First-principles data

compound, space group, case, method, shortest hydrogen-boron distance [Å], H offset from the nearest ideal B position [Å]
hexagonal hafnium diboride, P6/mmm, "hydrogen interstitial, energetically preferred site, H with 1 neighboring B", r2SCAN meta-GGA, 1.40, 1.36